Computed values

[MACE-MPA-0 (machine-learned potential)] tetragonal lanthanum copper oxide (LaCu2O4) (I41/a): bulk modulus = 136 GPa
[Stillinger-Weber (force field)] monoclinic ordered Cd0.25Hg0.25Zn0.5Te0.75Se0.25 (Pm): V/N = 29.5 Å³/atom
[r2SCAN meta-GGA] monoclinic ordered In0.375Ga0.125Al0.5Sb0.875As0.125 (Pm): electron effective mass = 0.05 m_e
[r2SCAN meta-GGA] monoclinic TlAsSe3 (P21), neutral As vacancy defect, 40 atoms per supercell: calculated maximum gap around the Fermi energy = 1.199 eV, calculated E_LUMO − E_HOMO = 0.000 eV
[r2SCAN+SOC] HfCu8In3 (P3m1), neutral Hf-on-Cu antisite (site 4 of 4), 36-atom cell, from the pure elements (remark: doubtful: it includes the strain energy of another functional's geometry): defect formation enthalpy ΔH_f = 1.25 eV
[BEEF-vdW] monoclinic Sn4Si3Ge5 (Cm), Ga-on-Sn substitution (site 2 of 4), 12.5% Ga doping: density of electronic states g(E) within roughly 0.4 eV on either side of the Fermi level = 0.136 states/eV per atom
[GGA-PBEsol] orthorhombic InAlBP3 (Pmn21), (100) surface plane, 11.1-Å-thick slab: CBM depth below vacuum = 4.34 eV
[SCAN] rhombohedral lithium copper chloride (Li4CuCl5) (R3m) (remark: doubtful: it includes the strain energy of another functional's geometry): ΔE_f = -1.77 eV atom⁻¹
[GGA-PBEsol] tetragonal neptunium selenide (Np2Se5) (P42/nmc), (001) surface plane, 10.3-Å-thick slab: average nearest-neighbor distance = 2.702 angstrom, film thickness measured between the outermost atomic centers = 8.382 angstrom, smallest interatomic separation = 2.576 angstrom
[PET-MAD-S 1.6 (machine-learned potential)] monoclinic copper tin bismuth telluride (CuSnBiTe3) (P21/m): ΔE_f = -0.18 eV atom⁻¹
[MS-PBEl] tetragonal intermetallic InAl5 (P4/mmm), Si-on-Al substitution (site 1 of 3), 1 out of 20: density of electronic states g(E) within roughly 0.4 eV on either side of the Fermi level = 0.401 states/eV per atom
[PET-MAD-S 1.6 (machine-learned potential)] Ag4CuAuN2Te8 (P-4) (remark: doubtful: the cell and its end members may not have kept one structure): energy of mixing ΔE_mix (reference states: Ag2CuNTe4 and Ag2AuNTe4, both in space group P-421m) = 2.133 meV/atom
[HSE06 hybrid DFT] monoclinic platinum palladium telluride (Pt3PdTe8) (C2/m), S-on-Te substitution (site 1 of 3), 1 out of 24 (remark: doubtful: the cells may differ in a second way, such as a distortion that only some of them made, so their differences needn't come from the stated change): density of electronic states g(E) within roughly 0.4 eV on either side of the Fermi level = 0.291 states/eV per atom
[HSE06 hybrid DFT] orthorhombic barium calcium zinc antimonide (BaCaZnSb2) (Cmc21): calculated maximum gap around the Fermi energy = 0.566 eV, calculated E_LUMO − E_HOMO = 0.566 eV
[r2SCAN+D3(BJ)+SOC] monoclinic tin platinum sulfide (Sn2PtS6) (C2/m), two-dimensional structure, 1-layer: electron effective mass = 0.78 m_e
[MACE-MPA-0 (machine-learned potential)] tetragonal Sr2MnO3F (P4/nmm) (remark: not the ground state): frequency of the lowest Γ-point optical mode (negative values denote imaginary frequencies) = 50.31 1/cm